Calculated properties

Within hybrid DFT (HSE06), zircon-type erbium orthovanadate is found to have a high-frequency dielectric constant ε∞ of 3.81, an index of refraction (n) of 1.95, a linear birefringence of 0.176, a R (below Eg) of 0.104 and an electronic polarizability of 8.98 Å³ per formula unit.
Within hybrid DFT (HSE06), Cs2AgVS4 in Fddd is found to have a high-frequency dielectric constant ε∞ of 3.99, an index of refraction (n) of 2.00, a linear birefringence of 0.292, a R (below Eg) of 0.111 and an electronic polarizability of 28.9 Å³ per formula unit.
Within DFT (r2SCAN), monoclinic rubidium rhodizonate in C2/m, No. 12 is found to have a high-frequency dielectric constant ε∞ of 3.49, an ionic dielectric constant ε_ion of 4.65, an index of refraction (n) of 1.87, a linear birefringence of 0.502, a R (below Eg) of 0.091 and an electronic polarizability of 10.6 Å³ per formula unit.
orthorhombic NiGeF₄ in Pmn2₁, No. 31 was studied in hybrid DFT (HSE06), where its high-frequency dielectric constant ε∞ equals 2.47, its index of refraction (n) equals 1.57, its linear birefringence equals 0.019, its R (below Eg) equals 0.050 and its electronic polarizability equals 7.16 Å³ per formula unit.
orthorhombic potassium cadmium fluoride in Pnma, No. 62 was studied in DFT (r2SCAN), where its high-frequency dielectric constant ε∞ equals 2.24, its ionic dielectric constant ε_ion equals 5.99, its index of refraction (n) equals 1.50, its linear birefringence equals 0.001, its R (below Eg) equals 0.040 and its electronic polarizability equals 5.66 Å³ per formula unit. In experiments on it, the refractive index is 1.46 (at 589 nm).
CaCrP2O7 in P-1 was studied in r2SCAN+U and HSE06, where its high-frequency dielectric constant ε∞ equals 2.83, its ionic dielectric constant ε_ion equals 4.76, its index of refraction (n) equals 1.68, its linear birefringence equals 0.030, its R (below Eg) equals 0.065 and its electronic polarizability equals 11.9 Å³ per formula unit.
monoclinic rubidium hexacyanocobaltate(III) in P2₁/c, No. 14 was studied in hybrid DFT (HSE06), where its high-frequency dielectric constant ε∞ equals 2.32, its index of refraction (n) equals 1.52, its linear birefringence equals 0.015, its R (below Eg) equals 0.043 and its electronic polarizability equals 23.2 Å³ per formula unit.
monoclinic sodium hexathiohypodiphosphate in C2/m, No. 12 was studied in DFT (r2SCAN), where its high-frequency dielectric constant ε∞ equals 3.71, its ionic dielectric constant ε_ion equals 2.87, its index of refraction (n) equals 1.93, its linear birefringence equals 0.125, its R (below Eg) equals 0.100 and its electronic polarizability equals 30.9 Å³ per formula unit.
Within hybrid DFT (HSE06), monoclinic BaLaBS₄ in P2₁/m, No. 11 is found to have a high-frequency dielectric constant ε∞ of 5.28, an index of refraction (n) of 2.30, a linear birefringence of 0.094, a R (below Eg) of 0.155 and an electronic polarizability of 22.8 Å³ per formula unit.
Within PBEsol+U, tetragonal In₂IrO₆ in P4₂/mnm, No. 136 is found to have a high-frequency dielectric constant ε∞ of 12.3, an ionic dielectric constant ε_ion of 16.3, an index of refraction (n) of 3.50, a linear birefringence of 0.036, a R (below Eg) of 0.309 and an electronic polarizability of 20.8 Å³ per formula unit.
monoclinic Al₂VCl₈ in C2/c, No. 15 was studied in r2SCAN+U+rVV10 and HSE06, where its high-frequency dielectric constant ε∞ equals 2.72, its ionic dielectric constant ε_ion equals 1.03, its index of refraction (n) equals 1.65, its linear birefringence equals 0.070, its R (below Eg) equals 0.060 and its electronic polarizability equals 24.0 Å³ per formula unit.
C4H14Cl2NO8Sm in P21 was studied in hybrid DFT (HSE06), where its high-frequency dielectric constant ε∞ equals 2.47, its index of refraction (n) equals 1.57, its linear birefringence equals 0.053, its R (below Eg) equals 0.049 and its electronic polarizability equals 23.8 Å³ per formula unit.